First-principles data

[rev-vdW-DF2] bare Rh(111) substrate, ordered monolayer of the thiol C11H25NS (R-SH → RS* + ½ H2, R = 11-aminoundecyl), 1-molecule cell, 4.02 molecules/nm² (remark: this kind of calculation missed its lab check): SAM thickness (uncoated surface's top atom to molecules' top atom, H atoms excluded) = 12.3 Å
[rev-vdW-DF2] clean MgO(100) surface, ordered monolayer of the sulfonic acid C12H26O3S (R-SO3H → RSO3* + H*, R = dodecyl, H* on a surface anion), 1-molecule cell, 3.79 molecules/nm² (remark: this kind of calculation missed its lab check): SAM thickness (uncoated surface's top atom to molecules' top atom, H atoms excluded) = 13.0 Å
[rev-vdW-DF2] bare Al(111) substrate, ordered monolayer of the thiol C12H23F3S (R-SH → RS* + ½ H2, R = 12,12,12-trifluorododecyl), 1-molecule cell, 4.84 molecules/nm² (remark: this kind of calculation missed its lab check): SAM thickness (uncoated surface's top atom to molecules' top atom, H atoms excluded) = 16.1 Å
[rev-vdW-DF2] uncoated beta-Ga2O3(010), ordered monolayer of the phosphonic acid C10H6F17O3P (R-PO(OH)2 → RPO3H* + H*, R = 1H,1H,2H,2H-perfluorodecyl, H* on a surface anion), 1-molecule cell, 1.46 molecules/nm² (remark: this kind of calculation missed its lab check; protons moved, so the layer isn't quite the equation's product): SAM thickness (uncoated surface's top atom to molecules' top atom, H atoms excluded) = 8.3 Å
[rev-vdW-DF2] Ge(111), with one H on each top Ge atom, ordered monolayer of the alkyne C14H26 (Ge-H* + R-C≡CH → Ge-CH=CHR*, R = dodecyl), 4.81 molecules per nm², 2 per cell (remark: this kind of calculation missed its lab check): SAM thickness (uncoated surface's top atom to molecules' top atom, H atoms excluded) = 15.4 Å
[rev-vdW-DF2] uncoated rutile-phase SnO2(110), ordered monolayer of the phosphonic acid C2H7O3P (R-PO(OH)2 → RPO3H* + H*, R = ethyl, H* on a surface anion), 2-molecule cell, 3.11 molecules/nm² (remark: this kind of calculation missed its lab check; sensitive to the slab's thickness; a proton has passed between the heads, so the equation gives their average form): SAM thickness (uncoated surface's top atom to molecules' top atom, H atoms excluded) = 3.1 Å
[rev-vdW-DF2] bare Pt(111) substrate, ordered monolayer of the carboxylic acid C8H8O2 (R-COOH → RCOO* + ½ H2, R = benzyl), 2-molecule cell, 5 molecules/nm² (remark: this kind of calculation missed its lab check): SAM thickness (uncoated surface's top atom to molecules' top atom, H atoms excluded) = 7.6 Å
[rev-vdW-DF2] bare RuAl(110), ordered monolayer of the phosphonic acid C11H25O3P (R-PO(OH)2 → RPO3H* + ½ H2, R = undecyl), 3.19 molecules per nm², 2 per cell (remark: this kind of calculation missed its lab check; r2SCAN+rVV10's magnetism here may be an artefact): SAM thickness (uncoated surface's top atom to molecules' top atom, H atoms excluded) = 11.1 Å
[rev-vdW-DF2] adsorbate-free wurtzite-structure ZnO(10-10), ordered monolayer of the carboxylic acid C5H10O2 (R-COOH → RCOO* + H*, R = butyl, H* on a surface anion), 3-molecule cell, 4.47 molecules/nm² (remark: this kind of calculation missed its lab check): SAM thickness (uncoated surface's top atom to molecules' top atom, H atoms excluded) = 6.5 Å
[rev-vdW-DF2] bare Ti(0001) substrate, ordered monolayer of the thiol C4H10S (R-SH → RS* + ½ H2, R = butyl), 2-molecule cell, 3.85 molecules/nm² (remark: this kind of calculation missed its lab check; r2SCAN+rVV10's magnetism here may be an artefact; without spin, though the layer may be magnetic): SAM thickness (uncoated surface's top atom to molecules' top atom, H atoms excluded) = 5.4 Å
[rev-vdW-DF2] bare Au(111), ordered monolayer of the carboxylic acid C12H22O2 (R-COOH → RCOO* + ½ H2, R = undec-10-enyl), 5.49 molecules per nm², 2 per cell (remark: this kind of calculation missed its lab check; without the herringbone reconstruction): SAM thickness (uncoated surface's top atom to molecules' top atom, H atoms excluded) = 14.9 Å
[rev-vdW-DF2] clean AlN(10-10) surface, ordered monolayer of the thiol C7H8S (R-SH → RS* + H*, R = benzyl, H* on a surface anion), 2-molecule cell, 4.32 molecules/nm² (remark: this kind of calculation missed its lab check): SAM thickness (uncoated surface's top atom to molecules' top atom, H atoms excluded) = 7.0 Å
[rev-vdW-DF2] uncoated rutile-phase TiO2(110), ordered monolayer of the carboxylic acid C5H10O2 (R-COOH → RCOO* + H*, R = butyl, H* on a surface anion), 2-molecule cell, 3.49 molecules/nm² (remark: this kind of calculation missed its lab check; sensitive to the slab's thickness; protons moved, so the layer isn't quite the equation's product): SAM thickness (uncoated surface's top atom to molecules' top atom, H atoms excluded) = 4.4 Å